Calculations on FeRuBi₂O₆ (C2/m) (at 1.5 GPa) with MACE-MPA-0 (machine-learned potential) yield a cell volume per atom of 12.9 Å^3/atom.
With r2SCAN+rVV10, we obtain for BN (boron nitride) (P6₃/mmc) (biaxially strained by +2% in the (0001) plane) a strain-induced change in total energy of 23.83 meV/atom and a mean in-plane stress σ∥ (positive = tensile) of 20.39 GPa.